Calculations on H2 adsorbed on TiN(111), with a full layer of O in the places of the next N, and H on one O in three, carrying the product of O-H* + Mo(MeCp)(CO)2(NO) → O-Mo(CO)2(NO)* + MeCpH (in-plane cell area 0.93 nm²) with r2SCAN+rVV10 yield a change in the cell's dipole moment on adsorption (positive if its positive end points outward) of 0.02 e Å, a work function change ΔΦ on adsorption of -0.03 eV, a zero-point energy (ZPE) contribution to the adsorption energy of 0.06 eV and an entropy change on adsorption (harmonic approximation, 250 °C, 1 bar) of -75 J/(mol K).

With r2SCAN+rVV10, we obtain for MoF6 adsorbed on β-Si3N4(0001) surface with 6.0 Cl atoms and 6.0 NH groups per nm² (in-plane cell area 1.50 nm²) a change in the cell's dipole moment on adsorption (positive if its positive end points outward) of 0.00 e Å, a zero-point energy (ZPE) contribution to the adsorption energy of 0.01 eV and an entropy change on adsorption (harmonic approximation, 250 °C, 1 bar) of -138 J/(mol K).